Compound  Space group  Case  Method  Remark  Result
amorphous 1:4:1 indium-gallium-zinc oxide  -  O atom (of a hydroxyl; neighbours Ga at 1.87 Å (which has 5 O), Ga at 1.98 Å (5 O); H at 0.964 Å; 0.96 Å from the defect) at interstitial H (charge +1; as a hydroxyl; nearest metals Ga at 2.5 Å, Ga at 2.5 Å, Ga at 2.8 Å, Ga at 2.8 Å and In at 3.0 Å), 1 eV broadening, energy scale calibrated to ZnO's measured peak  LAK with a full core hole on r2SCAN geometries  not checked against measurements; a learned potential made the glass  O K-edge absorption intensity at the top of peak 1 of 2 (as a cross section) 1.58 Mb; peak absorption cross section at the oxygen K edge (2nd peak out of 2) 0.52 Mb
cubic boron nitride (BN)  F-43m  B primary knock-on atom (PKA), bonded to 4 N, 184-atom cell at 0 K, kicked about 3° off [110], 38° from pointing at a bonded neighbour, on a line that passes 0.1 Å from the B atom 2.5 Å ahead, one trajectory after a recoil of 27.1 eV  PBEsol on r2SCAN geometries  not checked against measurements  trajectory's peak potential energy above that of the defect-free crystal 21.87 eV
clean Si(111)-2×2 with adatoms  -  reaction GeH3SiH3(g) → GeH3* + SiH3* (dissociative adsorption; GeH3 goes to the Si adatom and SiH3 to the Si rest atom) at an adatom and the nearest rest atom (bare Si and bare Si), 1.54 nm² cell  r2SCAN+rVV10  -  difference in zero-point energy between the transition state and the adsorbed state -0.02 eV; ΔZPE of the transition state relative to the separated reactants -0.01 eV; ZPE contribution to the adsorption energy of the precursor state before reaction 0.01 eV; zero-point vibrational energy (ZPVE) correction to the reaction energy of the product relative to the separated reactants 0.05 eV
tetragonal titanium aluminide (TiAl)  P4/mmm  L10 structure, in uniaxial strain normal to (001), lateral lattice held  DFT (PBEsol)  not checked against measurements; in r2SCAN an instability sets in before the peak  uniaxial-strain ideal strength σ_ideal at the first Cauchy stress maximum 28.1 GPa; engineering strain corresponding to the ideal tensile strength 36 %